Simulation summary

KCl(100)/SnTe(100), lattice match 2 by r2SCAN+rVV10 with HSE06 band edges -> VBO (KCl relative to SnTe) -3.59 eV, CBO (KCl relative to SnTe) 2.75 eV
R-3m NaScO2(10-14) on Fm-3m SrO(100) by r2SCAN+rVV10 with HSE06 band edges -> VBO (NaScO2 relative to SrO) -0.622 eV, CBO (NaScO2 relative to SrO) 0.391 eV